Computed values

When a dilute Ne impurity in Ta₃ZrC₄ (I4/mmm, No. 139) is calculated with r²SCAN, the heat of solution of Ne on C's site is 5.09 eV, the heat of solution of Ne on C's site at saturation is 5.09 eV and the change of volume by one atom of Ne on C's site is 9.7 Å³.